DFT results

1T-RhTe2 by LDA+SOC => near-Fermi-level density of states (DOS, window half-width ≈ 0.2 eV) 0.539 states/eV per atom, mean Fermi speed 5.904 10⁵ m/s
orthorhombic Mo2SiGe3 [Amm2] by DFT (PBE) => near-Fermi-level density of states (DOS, window half-width ≈ 0.2 eV) 0.192 states/eV per atom
Ta6GeSi [Pm-3], -0.5% biaxial strain in the (110) plane by DFT (PBEsol) => near-Fermi-level density of states (DOS, window half-width ≈ 0.2 eV) 1.034 states/eV per atom, strain energy 0.947 meV/atom, average in-plane normal stress (+ tensile, − compressive) -1.649 GPa
trigonal TaNbC [P3m1], +4.5% (10-10) biaxial strain by DFT (PBEsol) (remark: doubtful: the k-mesh, or the interpolation on it, may be too coarse) => near-Fermi-level density of states (DOS, window half-width ≈ 0.2 eV) 0.336 states/eV per atom
Hf2TiN3 [P-3m1], -3% biaxial strain in the (0001) plane by DFT (PBEsol) => near-Fermi-level density of states (DOS, window half-width ≈ 0.2 eV) 0.322 states/eV per atom, strain energy 30.65 meV/atom, average in-plane normal stress (+ tensile, − compressive) -15.70 GPa
cubic ZrHg3 [Pm-3m] by DFT (PBEsol) => near-Fermi-level density of states (DOS, window half-width ≈ 0.2 eV) 0.844 states/eV per atom, mean Fermi speed 3.831 10⁵ m/s
hcp Cd, -2% (0001) biaxial strain by DFT (PBE) => near-Fermi-level density of states (DOS, window half-width ≈ 0.2 eV) 0.244 states/eV per atom, mean Fermi speed 12.93 10⁵ m/s, average in-plane normal stress (+ tensile, − compressive) -2.967 GPa
rutile RuO2, +2.4% (001) biaxial strain by DFT (r2SCAN) => near-Fermi-level density of states (DOS, window half-width ≈ 0.2 eV) 0.571 states/eV per atom, average in-plane normal stress (+ tensile, − compressive) 9.387 GPa
Nb2SiC [P4/mmm], -2% biaxial strain in the (001) plane by DFT (PBEsol) => near-Fermi-level density of states (DOS, window half-width ≈ 0.2 eV) 0.507 states/eV per atom, mean Fermi speed 5.847 10⁵ m/s, strain energy 19.88 meV/atom, average in-plane normal stress (+ tensile, − compressive) -12.10 GPa
B1 InSb, +1% (001) biaxial strain by DFT (LDA) => near-Fermi-level density of states (DOS, window half-width ≈ 0.2 eV) 0.599 states/eV per atom, mean Fermi speed 10.37 10⁵ m/s, strain energy 1.655 meV/atom, average in-plane normal stress (+ tensile, − compressive) 1.289 GPa
tetragonal Fe2Co3Cu3 [P4mm] by DFT (PBE) => near-Fermi-level density of states (DOS, window half-width ≈ 0.2 eV) 0.846 states/eV per atom, spin polarisation of the electronic states near the Fermi level -60.42 %, largest local magnetic moment (spin contribution) 2.721 μ_B
tetragonal PbCdS2 [P4/mmm] by DFT (PBE) => near-Fermi-level density of states (DOS, window half-width ≈ 0.2 eV) 0.127 states/eV per atom
monoclinic Hf2Nb2Si3Ge [Pm] by DFT (PBEsol) => near-Fermi-level density of states (DOS, window half-width ≈ 0.2 eV) 0.500 states/eV per atom
orthorhombic BaIn2Al2 [Imm2] by LAK => near-Fermi-level density of states (DOS, window half-width ≈ 0.2 eV) 0.234 states/eV per atom
monoclinic TiW [P2_1/m], +0.5% (001) biaxial strain by DFT (PBEsol) => near-Fermi-level density of states (DOS, window half-width ≈ 0.2 eV) 1.178 states/eV per atom, mean Fermi speed 3.352 10⁵ m/s, strain energy 0.625 meV/atom, average in-plane normal stress (+ tensile, − compressive) 1.330 GPa
tetragonal BaSrRuO4 [I4mm], (001)-plane biaxial strain: -4.5%, cell clamped out of plane by DFT (PBEsol) => near-Fermi-level density of states (DOS, window half-width ≈ 0.2 eV) 0.383 states/eV per atom, strain energy 79.41 meV/atom, average in-plane normal stress (+ tensile, − compressive) -22.92 GPa